compound & case & method & remark & result \\
\hline
In-Ga-Zn oxide (amorphous, 3:1:1 metal atomic ratio) & In atom (bonded to 6 O; 3.53 Å from the defect) at an O vacancy holding one H (charge -1; as H on metal; the missing O was bonded to 2 In and 1 Ga; nearest metals Ga at 1.9 Å, In at 2.2 Å, In at 2.5 Å, In at 3.5 Å and In at 3.7 Å) & r2SCAN & such values missed their lab check, which had only other elements; a learned potential made the glass; it may ionize in a larger cell; metals trap two of the electrons, and in HSE06 such forms are almost never as stable as charge +1 & indium-115 quadrupolar coupling C_Q 166 MHz; ηQ 0.70 \\
In-Ga-Zn oxide (amorphous, 3:1:2 metal atomic ratio) & In atom (bonded to 6 O; 2.60 Å from the defect) at interstitial H (charge +1; as a hydroxyl; nearest metals In at 2.6 Å, In at 2.7 Å, In at 2.8 Å, Ga at 2.8 Å and In at 2.9 Å) & r2SCAN & such values missed their lab check, which had only other elements; a learned potential made the glass & indium-115 quadrupolar coupling C_Q -149 MHz; ηQ 0.85 \\
amorphous ternary oxide containing indium and zinc in a mole ratio of 2 to 1 & In atom (bonded to 6 O at 2.12 to 2.43 Å), defect-free quenched configuration #2 & HSE06 on r²SCAN geometries & such values missed their lab check, which had only other elements; a learned potential made the glass & indium-115 quadrupolar coupling C_Q 303 MHz \\
underdense amorphous InGaZnO4 of density 5.24 g/cm³ & In atom (bonded to 5 O; 3.84 Å from the defect) at interstitial H (charge +1; as a hydroxyl; nearest metals Zn at 2.7 Å, Zn at 2.7 Å, Zn at 2.7 Å, Zn at 3.5 Å and In at 3.8 Å) & LAK on r²SCAN geometries & such values missed their lab check, which had only other elements; a learned potential made the glass & indium-115 quadrupolar coupling C_Q 218 MHz \\
amorphous ternary oxide containing indium and gallium in a mole ratio of 1 to 2 & In atom (with a share of the trapped electrons; neighbours O at 2.06, 2.18, 2.21 and 2.35 Å; nearest metal In at 2.77 Å; 3.78 Å from the defect) at interstitial H (charge -1; as a hydroxyl; nearest metals Ga at 2.3 Å, Ga at 2.5 Å, In at 2.7 Å, Ga at 2.9 Å and In at 3.1 Å) & r2SCAN & such values missed their lab check, which had only other elements; a learned potential made the glass; metals trap two of the electrons, and in HSE06 such forms are almost never as stable as charge +1 & indium-115 quadrupolar coupling C_Q 313 MHz; ηQ 0.84 \\
amorphous ternary oxide containing indium and zinc in a mole ratio of 1 to 2 & In atom (bonded to 5 O; 3.84 Å from the defect) at an O vacancy (charge 0; the missing O was bonded to 2 In and 3 Zn; nearest metals Zn at 2.0 Å, In at 2.0 Å, Zn at 2.1 Å, In at 2.2 Å and Zn at 2.5 Å) & HSE06 on r²SCAN geometries & such values missed their lab check, which had only other elements; a learned potential made the glass; it may ionize in a larger cell & indium-115 quadrupolar coupling C_Q -152 MHz \\
amorphous In-Ga-Zn oxide (In:Ga:Zn = 2:1:2) & In atom (neighbours O at 2.18, 2.28, 2.34, 2.39, 2.40 and 2.46 Å; H at 1.90 Å; nearest metal Ga at 3.04 Å; 1.9 Å from the defect) at interstitial H (charge -1; as H on metal; nearest metals In at 1.9 Å, In at 2.0 Å, Zn at 3.1 Å, Zn at 3.2 Å and In at 3.3 Å) & HSE06 on r²SCAN geometries & such values missed their lab check, which had only other elements; a learned potential made the glass; the structure isn't a minimum in HSE06; usually not the lowest form at this charge & indium-115 quadrupolar coupling C_Q 163 MHz; ηQ 0.67 \\
amorphous ternary oxide containing indium and gallium in a mole ratio of 2 to 1 & In atom (bonded to 6 O; 3.57 Å from the defect) at interstitial H (charge +1; as a hydroxyl; nearest metals Ga at 2.5 Å, Ga at 2.6 Å, Ga at 2.6 Å, In at 2.8 Å and In at 2.9 Å) & r2SCAN & such values missed their lab check, which had only other elements; a learned potential made the glass; the sign means little, as η is near 1 & indium-115 quadrupolar coupling C_Q -240 MHz; ηQ 0.97 \\
amorphous In-Ga-Zn oxide (In:Ga:Zn = 4:1:1) & In atom (bonded to 5 O at 2.05 to 2.34 Å), defect-free, quenched sample 3 & r²SCAN with semicore states & such values missed their lab check, which had only other elements; a learned potential made the glass & indium-115 quadrupolar coupling C_Q 266 MHz \\
amorphous ternary oxide containing indium and gallium in a mole ratio of 3 to 1 & In atom (bonded to 6 O at 2.08 to 2.32 Å), defect-free quenched configuration #4 & r²SCAN with semicore states & such values missed their lab check, which had only other elements; a learned potential made the glass & indium-115 quadrupolar coupling C_Q -175 MHz \\
In2O3 in the amorphous phase & In atom (bonded to 6 O; to 5 O without the defect; 3.14 Å from the defect) at interstitial H (charge -1; as a hydroxyl; nearest metals In at 2.7 Å, In at 2.8 Å, In at 2.9 Å, In at 3.0 Å and In at 3.1 Å) & LAK on r²SCAN geometries & such values missed their lab check, which had only other elements; a learned potential made the glass; it may ionize in a larger cell; metals trap two of the electrons, and in HSE06 such forms are almost never as stable as charge +1 & indium-115 quadrupolar coupling C_Q -206 MHz \\
In-Ga-Zn oxide (amorphous, 2:2:1 metal atomic ratio) & In atom (with a share of the trapped electrons; neighbours O at 2.12, 2.16, 2.23, 2.29 and 2.41 Å; nearest metal In at 2.87 Å; 3.69 Å from the defect) at interstitial H (charge -1; as a hydroxyl; nearest metals Ga at 2.6 Å, In at 2.6 Å, Ga at 2.6 Å, In at 2.7 Å and Ga at 3.1 Å) & r2SCAN & such values missed their lab check, which had only other elements; a learned potential made the glass; it may ionize in a larger cell; metals trap two of the electrons, and in HSE06 such forms are almost never as stable as charge +1; the sign means little, as η is near 1 & indium-115 quadrupolar coupling C_Q 199 MHz; ηQ 1 \\
amorphous In-Ga-Zn oxide (In:Ga:Zn = 10:1:1) & In atom (bonded to 6 O at 2.15 to 2.26 Å), defect-free, quenched sample 1 & LAK on r²SCAN geometries & such values missed their lab check, which had only other elements; a learned potential made the glass; the sign means little, as η is near 1 & indium-115 quadrupolar coupling C_Q 112 MHz \\
In-Ga-Zn oxide (amorphous, 1:1:4 metal atomic ratio) & In atom (bonded to 5 O at 2.06 to 2.18 Å), defect-free quenched configuration #1 & HSE06 on r²SCAN geometries & such values missed their lab check, which had only other elements; a learned potential made the glass & indium-115 quadrupolar coupling C_Q 94 MHz \\
amorphous ternary oxide containing indium and zinc in a mole ratio of 1 to 1 & In atom (bonded to 6 O at 2.11 to 2.30 Å), defect-free quenched configuration #2 & LAK on r²SCAN geometries & such values missed their lab check, which had only other elements; a learned potential made the glass & indium-115 quadrupolar coupling C_Q 173 MHz \\
In-Ga-Zn oxide (amorphous, 5:1:6 metal atomic ratio) & In atom (bonded to 6 O; to 5 O without the defect; 3.36 Å from the defect) at interstitial H (charge -1; as H on metal; nearest metals Zn at 1.6 Å, In at 2.0 Å, Zn at 3.0 Å, Ga at 3.1 Å and Zn at 3.2 Å) & HSE06 on r²SCAN geometries & such values missed their lab check, which had only other elements; a learned potential made the glass; usually not the lowest form at this charge & indium-115 quadrupolar coupling C_Q 151 MHz \\
In-Ga-Zn oxide (amorphous, 2:1:1 metal atomic ratio) & In atom (bonded to 6 O; 3.92 Å from the defect) at an O vacancy (charge 0; the missing O was bonded to 2 Ga and 1 Zn; nearest metals Zn at 1.5 Å, Ga at 1.6 Å, Ga at 2.3 Å, Ga at 2.5 Å and Ga at 3.4 Å) & r2SCAN & such values missed their lab check, which had only other elements; a learned potential made the glass & indium-115 quadrupolar coupling C_Q -172 MHz; ηQ 0.48 \\
In-Ga-Zn oxide (amorphous, 5:1:3 metal atomic ratio) & In atom (bonded to 6 O; 3.88 Å from the defect) at an O vacancy (charge +2; the missing O was bonded to 2 In and 1 Zn; nearest metals Zn at 2.2 Å, In at 2.3 Å, In at 2.7 Å, Zn at 3.2 Å and In at 3.3 Å) & r2SCAN & such values missed their lab check, which had only other elements; a learned potential made the glass & indium-115 quadrupolar coupling C_Q 222 MHz; ηQ 0.56 \\
In-Ga-Zn oxide (amorphous, 4:2:3 metal atomic ratio) & In atom (bonded to 5 O; 3.87 Å from the defect) at an O vacancy (charge 0; the missing O was bonded to 4 In; nearest metals In at 2.2 Å, In at 2.2 Å, In at 2.4 Å, In at 2.4 Å and In at 3.1 Å) & r2SCAN & such values missed their lab check, which had only other elements; a learned potential made the glass & indium-115 quadrupolar coupling C_Q 257 MHz; ηQ 0.40 \\
In-Ga-Zn oxide (amorphous, 2:1:3 metal atomic ratio) & In atom (bonded to 5 O; 2.84 Å from the defect) at interstitial H (charge -1; as a hydroxyl; nearest metals In at 2.5 Å, Zn at 2.7 Å, In at 2.8 Å, In at 2.8 Å and In at 3.1 Å) & HSE06 on r²SCAN geometries & such values missed their lab check, which had only other elements; a learned potential made the glass; it may ionize in a larger cell; metals trap two of the electrons, and in HSE06 such forms are almost never as stable as charge +1; includes a lasting rearrangement of the glass & indium-115 quadrupolar coupling C_Q 148 MHz \\
amorphous In-Ga oxide (In:Ga = 1:1) & In atom (bonded to 5 O; 2.45 Å from the defect) at an O vacancy holding one H (charge +1; as H on metal; the missing O was bonded to 3 In; nearest metals In at 2.0 Å, In at 2.1 Å, In at 2.5 Å, Ga at 3.2 Å and In at 3.5 Å) & HSE06 on r²SCAN geometries & such values missed their lab check, which had only other elements; a learned potential made the glass & indium-115 quadrupolar coupling C_Q -318 MHz \\
In-Ga-Zn oxide (amorphous, 1:4:1 metal atomic ratio) & In atom (bonded to 6 O; 2.70 Å from the defect) at interstitial H (charge -1; as a hydroxyl; nearest metals Ga at 2.6 Å, In at 2.7 Å, In at 2.8 Å, In at 2.9 Å and Zn at 2.9 Å) & r2SCAN & such values missed their lab check, which had only other elements; a learned potential made the glass; metals trap two of the electrons, and in HSE06 such forms are almost never as stable as charge +1; includes a lasting rearrangement of the glass & indium-115 quadrupolar coupling C_Q -173 MHz; ηQ 0.53 \\